First-principles data

## SnPbZrTiO$_6$ (Imm2), +2.4% biaxial strain in the (001) plane
PBEsol results
atomic volume: 13.6 A^3/atom

## Ru3VO6 (R3)
PBEsol results
remark: doubtful
atomic volume: 9.9 A^3/atom

## PbFe$_2$ZrO$_6$ (R3)
PBE results
net spin moment: 0.00 μB per atom

## GaInAsSb (Pmm2)
revPBE results
theoretical band gap: 0.00 eV